DFT results

## Si–H bond-breaking reaction of silicon with HF in aqueous media (cluster model: Si(SiH3)3–H), 4 extra explicit H2O, [etchant] = 1 M, associative pathway
ωB97M-V/SMD//B3LYP-D4 results
remark: this method missed its lab check; the vibrations don't confirm a saddle
ΔE_elec of TS1 (Si–F formation, 2 H transfers) vs. separated reactants: 26.0 kJ/mol

## aqueous-phase Sn–N bond scission by F⁻ in the model cluster Sn(OH)3-NHSn(OH)3 for the oxidised surface of tin nitride, 3 added explicit waters, c(etchant) = 1 mol/L, via initial addition of the new group to the metal
ωB97M-V/SMD//B3LYP-D4 results
remark: this method missed its lab check; includes the metal's uptake of water; the metal may hold too few waters; forms with a further bridge, which can be much lower, were left out
E_el(TS1) − E_el(separated reactants) for Sn–F bond formation with H transfer: -162.9 kJ/mol

## aqueous cleavage of the Si-P bond of SiF3-PH2 (a cluster model of phosphorus-doped silicon) by F⁻, 3 extra explicit H2O, [etchant] = 1 M, associative pathway
ωB97M-V/SMD//B3LYP-D4 results
remark: this method missed its lab check; no saddle was found, so a constrained structure stands in for it
relative electronic energy of TS1 (Si–F bond forming, separated reactants = 0): -24.0 kJ/mol

## OH⁻-induced Ge–Ge cleavage of GeH2(GeH3)-GeH3 in water (cluster model for Ge), adduct-free direct pathway, 1 M etchant, 2 added explicit waters
ωB97M-V/SMD//B3LYP-D4 results
remark: this method missed its lab check; no saddle was found, so a constrained structure stands in for it
electronic energy of the first transition state relative to the separated reactants (Ge-O forms, Ge-Ge breaks and H transfer): 27.1 kJ/mol